SnTe (stannous telluride), 2D slab, uniaxial strain of -0.75% in the sheet plane, transverse to the shortest primitive vector | GGA-PBEsol (remark: doubtful: the k-points may have missed a band edge, or a crossing of bands) | valence band maximum below the vacuum level 3.99 eV
GeBi$_2$Te$_4$, 2D slab, biaxially strained in plane by -1% | GGA-PBE (remark: doubtful) | valence band maximum below the vacuum level 5.19 eV